{"compound": "reaction Ru(Cp)* → Ru(cyclo[CCHCHCHCH])* + H* on Ru(0001) precovered with 3.9 CN per nm²", "system": "1.02 nm² cell", "method": "r2SCAN+rVV10//rev-vdW-DF2", "remark": "this method puts whole depositions too far uphill", "ΔE_rxn (species adsorbed separately) [eV]": 0.08}